First-principles data

Within DFT-PBEsol, hexagonal vanadium disilicide (0001) (4.2 Å slab) (remark: doubtful: it includes the strain energy of another functional's geometry) is found to have a surface energy of 2.45 J/m2. Within DFT-PBEsol, TiGe2O6 (001) [C2] (17.3 Å slab) is found to have a surface energy of 0.52 J/m2.